## monoclinic LiAlW₂O₈ in P2, -1.5% (100) biaxial strain
PET-OMAD-S (machine-learned potential) results
energy relative to the unstrained cell: 4.068 meV/atom
mean in-plane stress, positive in tension: -4.300 GPa